Calculated properties

CHCHCHCHC* + O* -> CCHCHCHC* + OH* on Ir (111) | rev-vdW-DF2 (remark: a much lower path may exist) | C–H distance in the transition state, breaking bond: 1.30 Å | d_TS(H-O), forming bond: 1.31 Å | transition-state imaginary-mode wavenumber with immobile slab atoms, sign dropped: 1377 1/cm | total net Bader charge of the adsorbed species in the TS geometry: -1.05 e | ZPE correction to the forward barrier: -0.14 eV
argon–krypton neutral-atom pair in isolation, lowest-lying state found, measured from the free-atom dissociation limit | scalar-relativistic PBE0 (remark: the same calculation in r2SCAN missed its lab check on noble gases' repulsion below 80 eV) | interaction energy at a separation of 1.1 Å: 93.58 eV | interaction energy at a separation of 1.2 Å: 65.34 eV | interaction energy at a separation of 1.3 Å: 47.32 eV | interaction energy at a separation of 1.4 Å: 35.57 eV | interaction energy at a separation of 1.5 Å: 27.04 eV | interaction energy at a separation of 1.6 Å: 20.27 eV
F-terminated α-Al₂O₃(0001) (15.3 F/nm²), reaction Al(CH3)2* + F* + Al(CH3)3(g) → Al(CH3)3* + AlF(CH3)2(g) at a top Al atom (originally bonded to 3 O and 3 F), 1.37 nm^2 surface supercell | rev-vdW-DF2//r²SCAN+rVV10 (remark: not checked against measurements) | reaction energy for uptake of the ligand: 1.11 eV
gas-phase electron-impact dissociative ionization WOCl₄(AsH₃) + e⁻ → Cl⁺ + WOCl₃(AsH₃) + 2e⁻ | ωB97M-V//ωB97X-D3(BJ) (remark: not checked against measurements) | thermochemical threshold at 0 K: 15.39 eV
the aqueous equilibrium [MoO3(H3SiO4)]⁻ + H4SiO4 ⇌ [MoO2(H3SiO4)2(OH)]⁻, ligand, in any protonation state: silicate | PBE0-D3(BJ)/SMD//B3LYP-D4 with no outer waters (remark: not checked against measurements, and ωB97M-V/SMD's mean absolute error on binding constants is 8.1 log units) | decimal logarithm of the equilibrium constant K at 25 °C: -6.7
amorphous mixed oxide of indium, gallium and zinc in the atomic proportions 2:1:2, Zn atom (bonded to 4 O; 3.41 Å from the defect) at an O vacancy holding two H (charge 0; as two H on metals; the missing O was bonded to 3 In and 1 Ga; nearest metals Ga at 1.9 Å, In at 2.3 Å, In at 2.6 Å, In at 2.6 Å and Ga at 3.3 Å) | HSE06 on r²SCAN geometries (remark: such values missed their lab check; a learned potential made the glass) | QCC C_Q for Zn-67: 22.0 MHz
HfO₂/SiO₂/Si₀.₇₅Ge₀.₂₅(001) (channel strained to Si), mean line of the regular Ge atoms inside the Si0.75Ge0.25 in a stack | PBEsol ΔSCF on HSE06 geometries (remark: one small model of the interface; the alloy is an ordered stand-in) | offset of the Si₀.₇₅Ge₀.₂₅-VBM-referenced Ge 2p binding energy from the vacuum-referenced value for GeH₄ vapor: -7.61 eV
Ru(0001) with 1 ML of H in fcc sites, Si atom (in C9H24NO3Si, which has no bond to the surface; bonded to 3 O and C) of reacted (3-aminopropyl)triethoxysilane (turned into C9H24NO3Si (with H from the slab, with no bond to the surface)), adsorption density 0.63 nm⁻² | r²SCAN ΔSCF on r²SCAN+rVV10 geometries (remark: its lab check passed, but had no case like this; other products may be lower; the hole is probably overscreened in this small cell) | Si 2p3/2 core-electron binding energy (CEBE) from E_F on a scale anchored to one measured line: 102.64 eV
hydrogen interstitial (H_i) in amorphous In-Ga oxide with In:Ga = 3:1, total charge -1, r(H–In)₁ = 1.73 Å, r(H–In)₂ = 2.01 Å, r(H···O) = 2.28 Å to the nearest O | DFT (r2SCAN) (remark: a learned potential made the glass; this method's wavenumbers just missed their lab check) | highest harmonic vibrational frequency of H: 1849 1/cm | Bader charge of the hydrogen atom: -0.38 e
an isolated pair of neutral W and Os atoms, lowest electronic state found | scalar-relativistic r²SCAN | highest occupied molecular orbital (HOMO) energy at r = 1 Å: -4.51 eV | highest occupied molecular orbital (HOMO) energy at r = 1.1 Å: -4.34 eV | highest occupied molecular orbital (HOMO) energy at r = 1.2 Å: -4.22 eV | highest occupied molecular orbital (HOMO) energy at r = 1.3 Å: -3.13 eV | highest occupied molecular orbital (HOMO) energy at r = 1.4 Å: -3.35 eV | highest occupied molecular orbital (HOMO) energy at r = 1.5 Å: -3.54 eV
one additional Cu atom in an amorphous SiOₓ network with x = 1.75, lowest-energy site per supercell, averaged over supercells | DD-PBE0 on r²SCAN geometries (remark: not checked against measurements; the glass is a bond-switching model) | ε(+1/0) − E_v: 5.04 eV | acceptor ionization energy (0/-1): 5.23 eV
Sb-substituted wurtzite GaN (8.33% cation-site substitution), single-domain, fully relaxed Ga₄₄Sb₄N₄₈ supercell, one special quasi-random structure | hybrid DFT (HSE06) (remark: not checked against measurements) | e33: 0.21 C/m2 | e31: -0.05 C/m2 | e15: -0.27 C/m2 | e31,eff of a substrate-clamped thin film: -0.11 C/m2
zinc(II) oxide (ZnO), interstitial N, charge +2, spin 1/2, about Cs symmetry, nucleus: Zn with 3 O at 1.92 to 1.93 Å, 2.92 Å from the atom with the most spin, mean of 2 alike | DD-PBE0 on HSE06 geometries (remark: this charge is never the stable one; the isotropic part lacks core polarization) | ⁶⁷Zn isotropic hyperfine interaction A_iso: 4.13 MHz | ⁶⁷Zn anisotropic hyperfine constant b (A∥ = a + 2b): 0.58 MHz
Al (Fm-3m), under a constant hydrostatic tension of 2 GPa, in tension along [100], other stresses relaxed, stress and strain counted from the hydrostatic state | RPBE (remark: not checked against measurements; in r2SCAN an instability sets in before the peak) | ideal tensile strength (first maximum of the true stress): 9.90 GPa | engineering tensile strain at peak stress: 32.5 %
amorphous mixed oxide of indium, gallium and zinc in the atomic proportions 10:1:1, O atom (bonded to 4 In; 3.14 Å from the defect) at an O vacancy holding two H (charge +2; as one H on metal and a hydroxyl; the missing O was bonded to 4 In; nearest metals In at 2.1 Å, In at 2.2 Å, In at 2.3 Å, In at 2.3 Å and In at 3.4 Å) | LAK on r²SCAN geometries (remark: such values missed their lab check; a learned potential made the glass; the sign means little, as η is near 1) | ¹⁷O quadrupole coupling constant (C_Q): 1.40 MHz
methyl-terminated amorphous SiO₂ with residual OH (2.8 Si-CH₃ and 1.4 OH per nm²), a model of SiOCH, reaction O-H* + Ir(acac)3 → O-Ir(acac)2* + Hacac (Ir(acac)3 = tris(acetylacetonato)iridium) at a full inhibitor layer of (dimethylamino)trimethylsilane (bound by SiMe3(NMe2) + H* → SiC3H9* + C2H7N; 0.7 per nm²), simulation cell cross-section 1.45 nm² | rev-vdW-DF2//r²SCAN+rVV10 (remark: not checked against measurements; crowded by its periodic images; one patch of a glass that a learned potential made; the slab may have a lower form) | energy barrier with respect to the adsorbed state: 2.47 eV